| Compound | Symmetry | System | Functional | Result |
|---|---|---|---|---|
| YScIn2N4 | Pmm2, #25 | uniaxial strain ε = -1% along [001] | PET-OMat-S+D3(BJ) (machine-learned potential) | volume 12.7 Å³ per atom |
| Cu2SiO4 | I-42d, #122 | +1.6% (001) biaxial strain, out-of-plane dimension fixed | PET-OMat-S (machine-learned potential) | lowest optical phonon at the zone centre (negative if imaginary) 65.34 cm⁻¹ |